Formula & Space group & System & Functional & Remark & Result & lab value \\
\hline
NbVC & P3m1 & neutral Vac_V center, supercell size: 27 atoms, reference: pure elements & PET-MAD-S 1.6 (machine-learned potential) & - & formation energy 4.19 eV & - \\
InAlNSb & R3m & - & DFT-PBE & without LO-TO splitting & top zone-centre optical mode 646 cm⁻¹ & - \\
indium(III) oxide(0001) & P3121 & thickness t = 7.4 Å & DFT-PBEsol & - & surface energy σ 1.30 J m⁻² & - \\
SrCu2As2(101) & I4/mmm & thickness t = 7.7 Å & DFT-PBEsol & - & ⟨dNN⟩ 2.519 Å; film thickness (nucleus to nucleus) 6.730 Å; shortest interatomic distance 2.322 Å & - \\
Mg2Hg3ZnTe6 & Cm & - & SevenNet-l3i5 (machine-learned potential) & - & elastic Debye temperature θD 147.9 K & - \\
TiIn & P-6m2 & - & PET-OMat-S (machine-learned potential) & - & volume 20.2 Å³ per atom & - \\
niobium monocarbide(10-10) & P63/mmc & thickness t = 5.4 Å & DFT-PBEsol & - & surface energy σ 2.77 J m⁻² & NbC (Fm-3m): mean surface energy 2.35 J/m² \\
Ga2TeSe & P-3m1 & free-standing 2D crystal, 3-layer stack & PBE+D3(BJ) & - & ⟨dNN⟩ 2.518 Å; thickness between the outermost atoms 21.18 Å; average interlayer spacing 8.132 Å & - \\
GaAlNAs(11-20) & P3m1 & thickness t = 5.4 Å & DFT-PBEsol & - & calculated minimum direct band gap 0.811 eV & - \\
ScGe2NbO8 & I-4 & neutral Nb_Ge center (site 2 of 2), 24-atom supercell & DFT-PBEsol & doubtful & total magnetization of the cell 1 μ_B; largest atomic spin magnetic moment 0.230 μ_B & - \\
Sc6AlInN8 & P2/m & neutral V_Sc center (site 1 of 4), 32-atom supercell & DFT-PBE & - & average nearest-neighbor outward relaxation at the defect site 0.132 Å; largest displacement magnitude among host-lattice atoms 0.134 Å & - \\
In2AlAs3(010) & Imm2 & thickness t = 18.9 Å & WC & - & CBM depth below vacuum 4.07 eV & - \\
YSc2InN4 & I-4m2 & (100) surface, 9.3 Å film & DFT-PBEsol & - & surface energy σ 1.04 J m⁻² & - \\
MoRu3 & P63/mmc & - & DFT-PBE & - & DOS within ~0.2 eV of EF 1.018 states/eV per atom & - \\
Ti3CuAl2(001) & P2/m & thickness t = 20.4 Å & DFT (LDA) & doubtful: it includes the strain energy of another functional's geometry & surface energy σ 2.03 J m⁻² & - \\
PtNiGe2(100) & Pmn21 & thickness t = 7.2 Å & DFT-PBEsol & - & E_vac − EF 4.75 eV & - \\
stishovite (silicon dioxide) & - & Nb_Si center, on 1 of 8 sublattice sites & mBJ & - & total magnetization of the cell 1 μ_B; largest atomic spin magnetic moment 0.847 μ_B & - \\
NaLiGa2Te4 & I-4 & - & DFT-PBEsol & doubtful: the cell and its end members may not have kept one structure & energy of mixing ΔE_mix (reference states: LiGaTe2 and NaGaTe2, both in space group I-42d) 16.56 meV/atom & - \\
PdAu & - & (11-20) film, about 7 Å thick ({110} on the underlying cubic axes), with Pt for the outermost Pd & DFT-PBEsol & - & calculated electronic band gap 0.00 eV & - \\
boron arsenide & P63/mmc & free-standing 2D crystal, 2-layer stack & rev-vdW-DF2 & - & CBM depth below vacuum 4.84 eV & - \\
LiAgCl2 & I41/amd & K_Ag center, on 1 of 8 sublattice sites & DFT (LDA) & - & ΔE_sub -2.73 eV & - \\
Sc3In2N5(110) & I4/mmm & thickness t = 6.8 Å & DFT-PBEsol & - & IP 4.16 eV & - \\
TiNbRu4Al2 & P4/mmm & - & DFT (LDA) & doubtful & DOS within ~0.4 eV of EF 0.451 states/eV per atom & - \\
NiAl2(11-20) & P-3m1 & thickness t = 5.6 Å & DFT-PBEsol & - & ⟨dNN⟩ 2.362 Å; film thickness (nucleus to nucleus) 4.320 Å; shortest interatomic distance 2.317 Å & - \\